According to PBEsol, triclinic Cu4Ge2S2Te3Se in P1, no. 1 has an energy of formation of -0.2 eV per atom.
At the PET-MAD-S 1.6 (machine-learned potential) level, Ba2GaSnAs in P21/m shows an energy of formation of -0.9 eV per atom.
At the r2SCAN level, Mg2PbMnO6 in R3 (remark: doubtful: it includes the strain energy of another functional's geometry) shows an energy of formation of -2.1 eV per atom.
According to HSE06, Ga2BAs2Sb in Imm2 has an energy of formation of -0.2 eV per atom.